{"compound": "4H-SiC", "space_group": "No. 186", "system": "vanadium on the Si site next to a Si vacancy, 4H polytype, charge -1, spin 1, on the hexagonal site of Si and the quasi-cubic site of Si, about Cs symmetry, nucleus: C with 3 Si at 1.83 Å, 3.33 Å from the atom with the most spin, mean of 2 alike", "method": "DFT-HSE06", "isotropic ¹³C hyperfine coupling constant [MHz]": 63.0, "anisotropic ¹³C HFC A_aniso (A∥ = A_iso + 2A_aniso) [MHz]": 21.9, "site spin magnetisation (Voronoi-cell integration) [electrons]": 0.502, "l = 0 projected spin population in the atom's PAW sphere [electrons]": 0.026, "p-projected spin magnetization within the atom's PAW sphere [electrons]": 0.255}
{"compound": "diamond (C)", "system": "Si–C complex (Si(C)–C(i)), charge +1, spin 1/2, about Cs symmetry, nucleus: C with 4 C at 1.48 to 1.58 Å, 2.18 Å from the atom with the most spin, mean of 2 alike", "method": "PBEsol on HSE06 geometries", "isotropic ¹³C hyperfine coupling constant [MHz]": 24.1, "anisotropic ¹³C HFC A_aniso (A∥ = A_iso + 2A_aniso) [MHz]": 2.33, "site spin magnetisation (Voronoi-cell integration) [electrons]": 0.019}